Computed values

Calculations on antiparallel (AP) GaSe-type AlSe bilayer, stacked AbbA BaaB from bottom to top (stacking sequence read from the bottom up, capital letters denote anions) with rev-vdW-DF2 (remark: not checked against measurements) yield an E$_{VBM}$ − E$_{vac}$ (top side) of -5.791 eV and a vacuum-aligned CBM (top-side vacuum reference) of -4.165 eV.
With HSE, we obtain for an O vacancy near the interface of monoclinic ZrO2(001) on amorphous SiO2 (2.6 Å into the monoclinic ZrO2 from interface 2, at a site bonded to 4 Zr) (remark: one site in one model) a total spin moment in charge state +2 of 0.00 μB and a shortest Zr-Zr distance across the vacancy in charge state +2 of 3.65 Å.
With GGA-PBEsol, we obtain for sulfur in an interstitial position in Si$_2$N$_2$O (#36) (in the lowest-energy configuration along its migration path) (remark: a rival form or path lies close; not checked against measurements) a lowest eigenvalue of the elastic dipole tensor in charge state 0 (positive for lattice expansion) of 2.3 eV, a P$_2$ (q = 0), elastic dipole tensor eigenvalue with P$_1$ ≤ P$_2$ ≤ P$_3$ (positive for expansion) of 4.5 eV and a P$_1$ in the 0 charge state (elastic dipole principal values ordered P$_1$ ≥ P$_2$ ≥ P$_3$, positive for dilatation of the crystal) of 5.4 eV.
With LDA on r2SCAN+rVV10 geometries, we obtain for an m-Hf$_{0.5}$Zr$_{0.5}$O$_2$ (111) slab in vacuum (P21/c, 6 cation layers) (Hf and Zr alternating by plane, bare surfaces, substitutional Sr on Hf (1) and O vacancies (1) per 49 Å² cell, dopants in the middle of the film) (remark: not checked against measurements) a dopant formation energy with rock-salt SrO as source and monoclinic HfO$_2$ as sink of 1.461 eV per Sr and a magnitude of the change in the vacuum-level step ΔE$_{vac}$ due to doping of 0.31 eV.
Calculations on the reaction O-AlMe2* + H2O2 → O-AlMe(OOH)* + CH4 (co-reactant's ligand exchange; following O-H* + AlMe3 → O-AlMe2* + CH4; the grafted Al is bonded to one O and one OH of the surface) on low-cristobalite SiO$_2$(101) carrying 4.9 single (Q³) SiOH groups per 100 Å² (calculated in a cell of 1.63 square nanometers) with r2SCAN+rVV10 (remark: not checked against measurements) yield an E$_{ads}$ before reaction (negative = bound) of -0.90 eV, an E$_{rxn}$ (non-interacting reactants to non-interacting products) of -1.34 eV, a reaction energy ΔE at the best site sampled, with reactants and products at infinite separation of -1.86 eV and a ΔE$_{rxn}$ from separated reactants to products still adsorbed on the surface of -1.16 eV.
Calculations on a pair made of gallium-site calcium and gallium-site titanium in β-Ga$_2$O$_3$ (#12) (net charge +1, electron spin 1/2, host Ga sites with 6 bonds to O averaging 2.00 Å and 6 averaging 2.00 Å, symmetry close to C1) with DD-PBE0 on HSE06 geometries yield a N↑ − N↓ summed over all Ca atoms of 0.00 electrons, a N↑ − N↓ summed over all Ga atoms of -0.01 electrons, a N↑ − N↓ summed over all O atoms of 1.02 electrons and a N↑ − N↓ summed over all Ti atoms of 0.00 electrons.
Calculations on a 2-atom Ni cluster on Pt(111) (lowest flat-lying form) with r2SCAN+rVV10 yield a d$_{min}$(Ni-Ni) in the cluster of 2.43 Å, a closest contact with a surface Pt atom of 2.43 Å, a Bader net charge on the supported cluster (positive = electron-deficient) of 0.78 e, a Hirshfeld-partitioned net spin moment on the supported cluster of 2.2 μB and an adhesion energy of the cluster to the support, without cluster relaxation energy (positive = attractive) of 6.51 eV.
With HSE06 on r2SCAN geometries, we obtain for an O atom (bonded to 1 Ga and 3 Zn; 3.26 Å from the defect) at interstitial H (charge -1; as H on metal; nearest metals Zn at 1.6 Å, Ga at 2.6 Å, Zn at 2.7 Å, Zn at 3.0 Å and Ga at 3.0 Å) in a-Ga-Zn-O (cation ratio Ga:Zn = 1:5) (remark: such values missed their lab check; a learned potential made the glass; usually not the lowest form at this charge; includes a lasting rearrangement of the glass) a C_Q(¹⁷O) of 2.77 MHz.
With rev-vdW-DF2, we obtain for CO$_2$ on Ta-ended bare θ-TaN(0001) (1.12 intact molecules per nm²) (remark: the same calculation in r2SCAN+rVV10 missed its lab check; the surface is metastable, as it has a lower form; at best metastable, as a reacted form is lower in r2SCAN+rVV10) an E$_{ad}$ (negative values indicate attraction to the surface) of -2.14 eV.
With HSE, we obtain for titanium-site cobalt in anatase TiO$_2$ (#141) (total magnetization (μB): 3 for q = 0, 4 for q = -1, metastable minimum for q = 0) (remark: the same atoms are lower as another defect; the host itself traps this carrier about as well) a charge-state transition level (0/−) referenced to the VBM of 0.90 eV and a charge-state transition level (0/−) under the CBM of 2.77 eV.
Calculations on an O atom (bonded to 1 In and 2 Ga; 2.85 Å from the defect) (the lower in coupling of 2 such) at an O vacancy holding two H (charge +2; as one H on metal and a hydroxyl; the missing O was bonded to 3 Ga; nearest metals Ga at 2.0 Å, Ga at 2.1 Å, Ga at 2.3 Å, Ga at 2.8 Å and Ga at 3.1 Å) in a-In-Ga-O (cation ratio In:Ga = 1:2) with HSE06 on r2SCAN geometries (remark: such values missed their lab check; a learned potential made the glass) yield a C_Q(¹⁷O) of 4.98 MHz.
With ωB97X-D3(BJ), we obtain for the transition state of the gas-phase protolysis Sn(CH3O)(CH3)3 + CH3OH → Sn(CH3O)2(CH3)2 + CH4 (singlet path) a length of the developing hydrogen–carbon bond of 1.50 Å and a Mayer's bond order for the nascent hydrogen-carbon bond of 0.42.
Calculations on F on O's site next to Y on Zr's site in monoclinic ZrO2 (P21/c) (charge -1, spin 1/2, on the O site with 3 Zr at a mean 2.09 Å, about C1 symmetry) with PBEsol on HSE06 geometries yield a N↑ − N↓ summed over all F atoms of 0.01 electrons, a N↑ − N↓ summed over all O atoms of 0.31 electrons, a N↑ − N↓ summed over all Y atoms of 0.00 electrons and a N↑ − N↓ summed over all Zr atoms of 0.68 electrons.
Calculations on zinc-site cobalt in zinc-blende ZnSe (#216) (lowest-energy configuration for each charge state) with HSE (remark: not checked against measurements) yield an elastic dipole P at charge 0, with P$_{ij}$ = P δ$_{ij}$ (positive for expansion of the host) of -0.4 eV.
With r²SCAN, we obtain for a Si dangling bond (backed by three O) with added H near the interface of SiO2 on Si(001) under 1.5% biaxial compression (a-SiO$_2$ side of interface 2, d = 3.3 Å) (remark: one site in one model; this method missed its lab check) a Si-H bond length, charge state 0 of 1.465 Å, a harmonic Si–H stretching wavenumber in charge state 0 of 2312 cm^-1, a Si-H stretch wavenumber with anharmonic correction, charge 0 of 2247 cm^-1, a harmonic Si-D bond-stretching wavenumber, charge state q = 0 of 1663 cm^-1 and an anharmonically corrected Si-D stretch wavenumber for charge state 0 of 1629 cm^-1.
Calculations on an ordered monolayer of the phosphonic acid C6H6F9O3P (R-PO(OH)2 → RPO3H* + ½ H2, R = 1H,1H,2H,2H-perfluorohexyl) on bare Al(111) surface (Γ = 3.63 molecules nm⁻², 1/cell) with optB88-vdW on rev-vdW-DF2 geometries (remark: not checked against measurements; a thicker slab binds a little more weakly) yield a grafting energy per molecule from the vapour onto the ungrafted surface (favourable when negative) of -3.39 eV.
Calculations on Ge on Al's site next to Zn on Al's site in wurtzite AlN (P63mc) (charge +1, spin 1/2, about C1 symmetry, nucleus: Al with 4 N at 1.86 to 1.90 Å, 1.9 Å from the atom with the most spin) with r2SCAN on HSE06 geometries (remark: the isotropic part lacks core polarization) yield an isotropic ²⁷Al HFCC of -22.3 MHz and a ²⁷Al anisotropic hyperfine constant b (A∥ = a + 2b) of 0.86 MHz.
With harmonic transition-state theory on optB88-vdW//rev-vdW-DF2, we obtain for the reaction Ru(C6H6)(chd)* → Ru(C6H6)* + chd* on Ru(10-15) precovered with 5.9 O per nm² (1.69 nm² cell, chd: 1,3-cyclohexadiene) (remark: the same calculation in rev-vdW-DF2 missed its lab check on clean surfaces' barriers; the layer rearranges into a higher form than its reference, and a lower one may exist; an adsorbate's ring lies on the surface, and has nearly left its metal; the barrier may be far too high, as the path may not begin at the reactant's lowest pose; the search may have missed a lower arrangement of the layer; no saddle was found on the path; may be too fast, as any rise to the separated fragments isn't counted) a log10 of the forward rate constant in s⁻¹ at 200 °C of 8.8, a log10 of the forward rate constant in s⁻¹ at 300 °C of 9.9 and a log10 of the forward rate constant in s⁻¹ at 400 °C of 10.8.
Calculations on a free-standing 0.97 nm diameter [10-10] nanowire of TaSi2 (P6222) (42 atoms per repeat, as Ta14Si28, 300 K, current along the wire) with PBEsol + non-self-consistent spin-orbit coupling on rescaled r2SCAN geometries (remark: not checked against measurements; partly reconstructed from the ideal cut) yield a Sharvin conductance of 2.55 G₀, a Sharvin conductance per unit cross section G$_{Sh}$/A of 0.271 ×10¹⁵ S/m², a ballistic conductance per area normalized to the bulk value of 0.756 and a ratio of electrical conductivity to that of the bulk for a common constant relaxation time of 0.441.
With HSE, we obtain for Rh on Si's site in β-Si3N4 (P63/m) (charge -2, spin 3/2, about Cs symmetry, nucleus: N with 3 Si at 1.74 to 1.76 Å, 2.95 Å from the atom with the most spin) an a$_{iso}$(¹⁴N) of 3.52 MHz, a nitrogen-14 anisotropic hyperfine parameter (A∥ − a)/2 of 0.79 MHz, a ¹⁴N nuclear quadrupole coupling constant of -2.30 MHz, an asymmetry parameter η of 0.06, a Voronoi spin population of the atom of 0.044 electrons and a l = 0 projected spin population in the atom's PAW sphere of 0.004 electrons.
With HSE, we obtain for a pair made of platinum on a lattice site and carbon in an interstitial position in diamond cubic Si (total magnetization (μB): 0 for q = 0, 1 for q = -1, metastable minimum for q = -1) (remark: the same atoms are lower as another defect; the spin is unsure) a configuration coordinate displacement ΔQ for the 0/-1 transition of 1.00 amu^½ Å and a maximum atomic displacement between charge states 0 and -1 of 0.06 Å.
Calculations on a surface Ti atom (bonded to 9 Ti, and to Co of the adsorbate; level with the adsorbate-free surface's top heavy atom) beside the adsorbed product of the step CoCp(CO)2 → Co(C5H5)(CO)* + CO* on clean Ti(0001) surface (adsorption density 0.84 nm⁻²) with PBEsol ΔSCF on r2SCAN+rVV10 geometries (remark: its lab check passed, but had no case like this; the product may have lower forms) yield a BE(Ti 2p3/2) relative to the Fermi edge with single-line experimental calibration of 453.67 eV and a ΔBE(Ti 2p3/2) vs. the substrate peak of -0.07 eV.
Calculations on polar Pca2₁ Hf$_{0.5}$Zr$_{0.5}$O$_2$ containing Mg on 6.25% of cation sites together with compensating O-site vacancies on 3.12% of O sites (Hf$_{15}$Zr$_{15}$Mg$_2$O$_{62}$ SQS supercell, one configuration, matched to the polar phase's (111) plane at +2% biaxial strain, own lowest-energy orientation) with r2SCAN+rVV10 yield an effective coordination of Mg atoms of 4.9, an average bond length of Mg of 2.062 Å, an effective coordination of Hf atoms of 6.6, an average bond length of Hf of 2.133 Å, an effective coordination of Zr atoms of 6.5 and an average bond length of Zr of 2.151 Å.
With HSE, we obtain for Al on Si's site in 3C-SiC (F-43m) (net spin 1 μB at charge 0 and 0 μB at charge -1) a configuration coordinate displacement ΔQ for the 0/-1 transition of 0.61 amu^½ Å and a maximum atomic displacement between charge states 0 and -1 of 0.06 Å.
Calculations on a pair made of hydrogen in an interstitial position and hydrogen in an interstitial position in rhombohedral LaAlO$_3$ (charge 0, atom: Al with 6 O at 1.90 to 1.93 Å, 2.4 Å from the defect) with HSE06 ΔSCF on r2SCAN geometries (remark: such values missed their lab check, which had only other elements) yield a ΔBE(Al 2p) vs. defect-free bulk of 0.09 eV.
Calculations on the transition state of the gas-phase protolysis Mo((CH3)3CN)2(N(CH3)2)2 + H2O2 → Mo((CH3)3CN)2(N(CH3)2)(OOH) + HN(CH3)2 (singlet path) with ωB97X-D3(BJ) yield a Mo···N separation in the bond undergoing cleavage of 2.13 Å, a Mayer bond order of the breaking Mo–N bond of 0.67, a H···O separation in the bond undergoing cleavage of 1.16 Å, a Mayer bond order of the breaking H–O bond of 0.58, a length of the developing molybdenum–oxygen bond of 2.35 Å and a Mayer's bond order for the nascent molybdenum-oxygen bond of 0.54.
Calculations on a pair made of oxygen on a lattice site and tin on a lattice site in C (#227) (charge -1, spin 1/2, about C1 symmetry, nucleus: O with 1 C at 1.30 Å and 1 Sn at 1.84 Å, part of the defect, 1.87 Å from the atom with the most spin) with PBEsol on HSE06 geometries yield an a$_{iso}$(¹⁷O) of -160 MHz, an anisotropic part b of the ¹⁷O hyperfine interaction (A∥ = a$_{iso}$ + 2b) of -11.6 MHz, a ¹⁷O nuclear quadrupole coupling e²Qq/h of -8.67 MHz and a Voronoi spin population of the atom of 0.092 electrons.
Calculations on gaseous IrF5 (name: iridium pentafluoride) with binary-encounter-Bethe (BEB) theory on G0W0 levels//ωB97X-D3(BJ) (remark: not checked against measurements) yield an electron-impact ionisation rate coefficient for Maxwellian electrons at kT = 2 eV of 4e-17 m³/s, an electron-impact ionisation rate coefficient for Maxwellian electrons at kT = 3 eV of 5.8e-16 m³/s, an electron-impact ionisation rate coefficient for Maxwellian electrons at kT = 5 eV of 6.1e-15 m³/s and an electron-impact ionisation rate coefficient for Maxwellian electrons at kT = 10 eV of 4.7e-14 m³/s.
Calculations on the band of the symmetric Mo-F stretch of F bonded to three Mo (one mode per cell) at the reacting site before the step F* + BF2* → BF3 (earlier: BF3 dissociates at its bond to F) on clean Mo(110) surface (cell covering 1.1 square nanometres) with rev-vdW-DF2 (remark: not checked against measurements) yield an I$_{IR}$ per cell (E ⊥ surface) of 2.1 km/mol.
With HSE06 at r2SCAN's lattice, we obtain for a pair made of hafnium-site scandium and hydrogen in an interstitial position in ferroelectric orthorhombic HfO$_2$ (C1 geometry, q = -2) a mean separation of the defect's hydrogen atom from 2 neighbouring hafnium atoms of 1.967 Å.
With r²SCAN, we obtain for an O atom (bonded to 2 Ga and 1 Zn; 3.53 Å from the defect) at interstitial H (charge -1; as a hydroxyl; nearest metals Ga at 2.4 Å, Zn at 2.4 Å, Zn at 2.5 Å, Ga at 3.0 Å and Ga at 3.4 Å) in a-Ga-Zn-O (cation ratio Ga:Zn = 2:1) (remark: such values missed their lab check; a learned potential made the glass; metals trap two of the electrons; includes a lasting rearrangement of the glass) a C_Q(¹⁷O) of 6.15 MHz and an electric field gradient asymmetry parameter of 0.22.
Calculations on barium-site vanadium in rhombohedral BaTiO$_3$ with HSE (remark: this charge state isn't settled) yield a nearest-neighbour V–O distance, charge state 0 of 2.01 Å, an off-center distance of the V dopant, charge state 0 of 1.10 Å, a nearest-neighbour V–O distance, charge state -3 of 2.04 Å and an off-center distance of the V dopant, charge state -3 of 0.80 Å.